Calculated properties

Calculations on As4Ga5Sb in R3m, rhombohedral with PET-OMat-S (machine-learned potential) yield a shear modulus (Hill average) of 35.53 GPa, a Young's modulus (Hill average) of 87.81 GPa, an elastic constant C11 of 107.3 GPa, an elastic constant C12 of 31.91 GPa, an elastic constant C13 of 25.80 GPa and an elastic constant C33 of 117.2 GPa.
Calculations on CaBe2Ge2-type As2Pt2Sr (+3% biaxial strain in (001), no Poisson relaxation) with DFT (PBEsol) yield a density of states within about 0.2 eV of the Fermi level of 0.620 states/eV per atom and a mean in-plane stress, positive in tension of 5.933 GPa.
With GFN1-xTB (tight binding), we obtain for 3R-S2W in R3m, rhombohedral a bulk modulus of 62 GPa. In experiments on S2W (P63/mmc), the bulk modulus is 61 GPa.
With PET-OMat-S (machine-learned potential), we obtain for Co3Ni2Si10 in I4/mmm, tetragonal a volume of 13 Å³/atom.
Calculations on Hg3S2Te in P3m1, trigonal with PET-OMAD-S (machine-learned potential) yield a volume of 28 Å³/atom.
Calculations on B2Mn in P6/mmm, hexagonal (in the TiB2 lattice) with WC yield a net moment of 0.7 μB/atom. As measured, unstrained B2Mn (P6/mmm) has a saturation moment per atom of 0.19 μB (per Mn atom, corrected for Mn3B4 impurity).
With DFT-LDA, we obtain for Y2InN3 in P-3m1 (-1% uniaxial strain along [0001]) an energy relative to the unstrained cell of 1.284 meV/atom and a uniaxial stress, positive in tension of -2.915 GPa.
With r2SCAN meta-GGA, we obtain for CoGeNi3Si3 in Pm, monoclinic (remark: doubtful: it includes the strain energy of another functional's geometry) an energy of formation of -0.4 eV/atom.